Compound  Space group  Theory  Result
RuRh6Pt  P4/mmm  r²SCAN  unscreened plasma energy of free electrons 7.67 eV; least unscreened plasma energy over polarisations 6.81 eV; lowest plasmon 9.06 eV; plasmonic quality −ε1/ε2 at 633 nm 1.1; sunlight absorbed by an opaque piece 17 %; daylight through a 10 nm film 10 %
rhombohedral Mn$_{4}$SbSe$_{8}$  R$\bar{3}$m, rhombohedral  r²SCAN  mean Bader basin volume (Mn) 11.0 Å³; mean Bader basin volume (Sb) 21.7 Å³; mean Bader basin volume (Se) 30.5 Å³